## FeSi in P21/c, (10-4) surface
r2SCAN results
WF: 4.6 eV